Calculated properties

[LAK] ordered Cs₀.₅K₀.₅NaTe₀.₂₅Se₀.₇₅ (Pm, monoclinic) (remark: doubtful: it includes the strain energy of another functional's geometry): enthalpy of mixing ΔH_mix from the P21/m end members CsKNa₂Te₂ and CsKNa₂Se₂ = 14.26 meV/atom